When ClF₃ on clean β-Si₃N₄(0001) (coverage 0.67 per nm², reacted: split into Cl (on N) and 3 × F (on Si), 3 Cl-F bonds opened) is calculated with r2SCAN+rVV10 (remark: the surface is metastable, as it has a lower form), the non-local dispersion part of the adsorption energy is -0.28 eV.